Computed values

orthorhombic barium calcium silicide Ba3CaSi2 (Ibam, #72), excess electron self-trapped as a small polaron by r²SCAN (remark: no self-trapped carrier was found) -> energy gain of the trapped state over the delocalized state 0.00 eV
Zn8TeSe7 (F-43m), self-trapped electron by r²SCAN (remark: no self-trapped carrier was found) -> energy gain of the trapped state over the delocalized state 0.00 eV
cubic Ag3AuSeS (I2_13, #199), self-trapped hole polaron by r²SCAN (remark: no self-trapped carrier was found) -> energy gain of the trapped state over the delocalized state 0.00 eV
Nd2Ti2O5S2 (I4/mmm), self-trapped hole by r²SCAN (remark: no self-trapped carrier was found) -> energy gain of the trapped state over the delocalized state 0.00 eV
monoclinic silver indium tungstate (P2/c, #13), self-trapped hole polaron by r²SCAN -> energy gain of the trapped state over the delocalized state 0.45 eV, level energy relative to the VBM (E − E_VBM) 1.02 eV, lattice distortion energy 0.57 eV, activation energy for hopping 0.16 eV
Y2Te3 (R-3m), self-trapped electron by r2SCAN+rVV10 (remark: no self-trapped carrier was found) -> energy gain of the trapped state over the delocalized state 0.00 eV
monoclinic Ag2MgSiSe3S (Cm, #8), excess electron self-trapped as a small polaron by r²SCAN (remark: no self-trapped carrier was found) -> energy gain of the trapped state over the delocalized state 0.00 eV
monoclinic BaY4Si5O17 (P2_1/m, #11), excess electron self-trapped as a small polaron by r²SCAN -> energy gain of the trapped state over the delocalized state 0.44 eV, level position below the CBM 1.80 eV, lattice distortion energy 1.36 eV